Computed values

Task: estimate the r²SCAN+rVV10 result for KSnO2 (P-1).
Answer: aa component of the lattice thermal conductivity tensor at room temperature (BTE with r2SCAN force constants) 4.21 W/mK, phonon thermal conductivity along b at room temperature from r²SCAN Boltzmann transport calculations 1.60 W/mK, κL,c(300 K) from DFT (r2SCAN) + phonon BTE 2.13 W/mK, thermal-conductivity-weighted median phonon mean free path at room temperature from r2SCAN BTE calculations 23.9 nm, r2SCAN-BTE orientationally averaged lattice thermal conductivity at room temperature in the isotopically pure limit 2.40 W/mK and four-phonon scattering fraction for heat-carrying modes at room temperature from the Boltzmann transport equation with r2SCAN 5.8 %

Task: estimate the r²SCAN result for Y2MnO4(AsO4) (I-4m2) (remark: without scattering by spins).
Answer: aa component of the lattice thermal conductivity tensor at room temperature (BTE with r2SCAN force constants) 8.90 W/mK, phonon thermal conductivity along b at room temperature from r²SCAN Boltzmann transport calculations 8.90 W/mK, κL,c(300 K) from DFT (r2SCAN) + phonon BTE 13.59 W/mK, r2SCAN-BTE orientationally averaged lattice thermal conductivity at room temperature in the isotopically pure limit 10.47 W/mK and lattice thermal conductivity along the most conductive direction at room temperature (BTE, r2SCAN) 13.59 W/mK